| Compound | System | Functional | Remark | Result |
|---|---|---|---|---|
| nonpolar o-phase (Pbcn) HfO2 (111) film with 5 layers of metal ions and vacuum on both sides | hkl for a 4.9 × 5.7 × 5.2 Å cell, ε_biax = +1.5%, bare | one-shot HSE06 on r2SCAN+rVV10 orbitals and geometries | not checked against measurements | surface energy (mean of both faces, relative to the equally strained crystal) 1.3 J/m2; energy relative to the bulk monoclinic (P21/c) phase without strain 496.5 meV per cation; energy of the equally strained crystal that it was cut from relative to the bulk monoclinic (P21/c) phase without strain 80.0 meV per cation |
| antipolar Pbca ZrO2 (100) slab in vacuum (5 cation layers) | indices based on a 10.1 × 5.3 × 5.1 Å unit cell, bare surfaces | HSE06 on r2SCAN+rVV10 geometries | not checked against measurements; it may have no barrier to the lower form; only metastable | surface energy (mean of both faces) 1.8 J/m2; energy relative to the bulk monoclinic (P21/c) phase 660.3 meV per cation; magnitude of the difference between its faces' vacuum levels 0.10 eV |
| vacuum-separated Hf0.5Zr0.5O2 (111) slab containing 5 cation layers and constructed from the monoclinic structure (space group P21/c) | Hf and Zr ordered in alternating planes, 2 × (O → 2 F) per face per 49 Å² surface cell | r2SCAN+rVV10 | not checked against measurements | surface energy (mean of both faces, relative to the crystal and free HF and H2O at 0 K) 0.2 J/m2; energy relative to the bulk monoclinic (P21/c) phase and free HF and H2O at 0 K 51.6 meV per cation; energy change from the bare film (per O replaced by 2 F, taking up HF and giving off H2O, negative if favorable) -2.255 eV; magnitude of the difference between its faces' vacuum levels 0.06 eV; change in ionisation energy from the bare film (from the bulk band edge, mean of both faces) 1.21 eV |